Simulation summary

Within r2SCAN, LaCoSb3 (Pbcm) is found to have a magnitude of the Co spin magnetic moment with spin-orbit coupling of 0.79 μ_B and a net μ_spin (SOC) of 0.66 μB per formula unit.
Within r2SCAN, NaZnPOS3 (P1) is found to have an electron effective mass at 13° from [01−1] of 0.68 m_0, an electron effective mass at 20° from [1−1−1] of 1.0 m_0 and an electron effective mass at 9° from [101] of 1.5 m_0.
Pd6In2Sb (P-62m) was studied in r2SCAN, where its principal EFG component V_zz at the In site equals 12.4 ×10²¹ V/m², its η of the EFG at In equals 0.00, its In quadrupolar coupling magnitude equals 231 MHz, its highest-frequency In NQR line equals 38.4 MHz, its principal EFG component V_zz at the Sb site equals 11.2 ×10²¹ V/m² and its η of the EFG at Sb equals 0.00.
Within r2SCAN, BiP3O9 (bismuth metaphosphate) (C2221, no. 20) is found to have a conduction-band effective mass of 1.30 m_0.
Al3Ga2Zn (P-1, no. 2) was studied in r2SCAN, where its elastic stiffness constant C11 equals 104 GPa, its elastic stiffness constant C12 equals 62.5 GPa, its elastic stiffness constant C13 equals 66.3 GPa, its elastic stiffness constant C22 equals 105 GPa, its elastic stiffness constant C23 equals 68.7 GPa and its elastic stiffness constant C33 equals 100 GPa.
Within r2SCAN, RhSnY2 (P4/mmm, no. 123) is found to have a lightness (L*) of 78, a colour parameter a* of 0.00, a b* value of 5 and a CIELAB chroma of 5.
Within r2SCAN, MgCr2SnSe6 (R3) is found to have an electron density-of-states effective mass of 0.99 m_0, a CB effective density of states at 300 K of 2.5e+19 cm⁻³, a gap to the next-higher conduction band in the same spin channel of 0.46 eV, a separation between the spin-up and spin-down conduction band minima of 0.44 eV, an effective mass of a hole (m*_h) of 1.4 m_0 and an effective hole mass for density of states calculations of 2.9 m_0.
Within r2SCAN + SOC, AgF6ScZn (P-31c, no. 163) is found to have an energy separation of the spin-split valence bands of 0.00 meV, a linear spin-splitting coefficient for holes of 0.00 eV Å, a conduction-band spin splitting Δ_c of 0.00 meV and a k-linear conduction-band spin-splitting coefficient of 0.00 eV Å.